DFT results

crystal & symmetry & case & functional & remark & highest Γ-point phonon frequency [cm^-1] \\
\hline
manganese aluminum fluoride (MnAlF5) & Immm & - & MACE-MPA-0 (machine-learned potential) & without LO-TO splitting & 625 \\
Sc2CdSeTe3 & P1 & - & DFT-r2SCAN & without LO-TO splitting & 273 \\
Ga3In2BSb6 & Pmm2 & - & DFT-r2SCAN & without LO-TO splitting & 470 \\
1T-tantalum diselenide & - & uniaxially strained by -0.8% along [11-20] & HSE06+D3(BJ) & without LO-TO splitting & 290 \\
Cu-Ga compound Cu5Ga & Cmmm & under biaxial strain of +2% in the (001) plane & DFT-HSE06 & without LO-TO splitting & 224 \\
TaBiCaBaO6 & Cm & keeping the BaSrBiTaO6 lattice & DFT-r2SCAN & without LO-TO splitting & 747 \\
B4NP2As & Cm & - & MACE-MPA-0 (machine-learned potential) & without LO-TO splitting & 667 \\
Rb3TeH & Pm-3m & - & DFT (LDA) & without LO-TO splitting & 697 \\